formula & case & functional & remark & result \\
\hline
O vacancy with added H near the amorphous Al2O3/amorphous InGaZnO4 interface & 2.4 Å into the amorphous InGaZnO4 from interface 1 & TASK & one site in one model; one charge is only metastable; the glass itself may hold the carrier; the passivant doesn't stay bonded at the defect; its depth differs with its charge; the same calculation in HSE06 missed its lab check & (+2/+1) charge transition level above the VBM of amorphous InGaZnO4 -0.64 eV \\
B on Si's site near the interface of amorphous SiO2 on amorphous InGaZnO4 (model 2) & 3.0 Å into the amorphous SiO2 from interface 1 & TASK & one site in one model; one charge is only metastable; the same calculation in HSE06 missed its lab check & (+1/0) charge transition level above the VBM of amorphous InGaZnO4 -0.55 eV \\